DFT results

crystal; symmetry; case; theory; remark; result
4H-SiC; No. 186; (F_C + F_i) complex, most stable geometry for each charge state; hybrid DFT (HSE06); not checked against measurements; "V_rel (q = 0) 11.8 Å³; dE_f/dε for biaxial strain in the (001) plane, tension positive, q = 0 -297 meV/%; strain sensitivity of the defect formation energy under [100] uniaxial tensile stress, signed minimum over orientations (q = 0) -124 meV/%; dE_f/dε for uniaxial stress ∥ [100] (ε > 0 in tension, q = 0, max. over orientations) -106 meV/%"
diamond cubic Si; Fd-3m; As on Si's site next to interstitial Si, in its lowest form at each charge; DFT (r2SCAN); -; "relaxation volume in charge state +1 with the Fermi level at the valence band maximum 17.2 Å³; defect relaxation volume in charge state +1 at EF = E_CBM 14.3 Å³; lower bound over defect orientations of the formation energy change per unit tensile biaxial strain in the (001) plane, charge +1, Fermi level at VBM -166 meV/%; biaxial strain coefficient of the defect formation energy ((001) plane, tensile positive), highest value over all orientations, charge state +1, Fermi energy at the valence-band edge -114 meV/%; lowest slope of formation energy vs. tensile strain among defect orientations, uniaxial stress along [110], charge +1, Fermi level at the valence band maximum -142 meV/%; formation energy change per unit tensile strain under [110] uniaxial stress, highest value over orientations, q = +1, EF at the valence band maximum -14 meV/%"
ferroelectric orthorhombic HfO2; -; (Mg_Hf + H_i) complex, most stable geometry for each charge state; DD-r2SCAN; "the pair may not be bound; not checked against measurements"; "relaxation volume in charge state -3 with the Fermi level at the valence band maximum 6.7 Å³; defect relaxation volume in charge state -3 at EF = E_CBM 1.2 Å³; rate of change of the formation energy with equibiaxial tensile strain in (001), charge -3, Fermi level at the top of the valence band -61 meV/%; dE^f/dε under [100] uniaxial tension, charge state -3, EF = EV 54 meV/%"